layered perovskite K2La2Ti3O10, +1.6% biaxial strain in the (110) plane by PBE => lattice constant a 3.925 Å, lattice constant c 30.53 Å, density 4.658 g/cm³, mean distance to the nearest neighbour 2.086 Å, shortest distance from Ti to its first shell of neighbours 1.764 Å, longest distance from Ti to its first shell of neighbours 1.963 Å [measured: unstrained K2La2Ti3O10 (Ruddlesden-Popper type, I4/mmm): a = 3.877, c = 29.824 Å]
elpasolite Rb2NaAlF6 (Fm-3m) by PBE (remark: doubtful) => hole mass (harmonic mean over directions) 4.778 m_e
tetragonal B2 Nb1 Ta1 (P4/mmm) by PET-MAD-S 1.6 (machine-learned potential) => formation energy -0.69 eV/atom
MoTe2, sheet, +1% biaxial strain in its plane by LDA => computed smallest direct gap 0.981 eV
half-Heusler TiPtGe (F-43m) by rSCAN => bulk modulus 171 GPa
tetragonal Co1 Mn1 Ni3 Pt3 (P4mm) by PBEsol => computed band gap 0.00 eV
monoclinic S7 Se1 Sn4 (Pm) by PBE+D3(BJ) => density 4.682 g/cm³, mean distance to the nearest neighbour 2.594 Å, lattice constant a 6.384 Å, lattice constant b 3.687 Å, lattice constant c 11.92 Å, β of the conventional cell 100.3 °
orthorhombic Mo3 Se8 Ta1 (Imm2), +0.5% biaxial strain in the (010) plane by GFN1-xTB (tight binding) => volume 19.7 Å³/atom